Computed values

Ag2ZnAsSeS3 (P1)
functional: WC
DOS near E_F (about ±0.4 eV): 0.297 states/eV per atom

Mn4FeRu3Ni4Ga4 (P-43m), +0.75% uniaxial strain along [111]
functional: HSE06 hybrid DFT
DOS near E_F (about ±0.4 eV): 0.329 states/eV per atom
spin polarization P close to the Fermi level: 11.87 %
maximum site-projected spin moment: 3.966 μ_B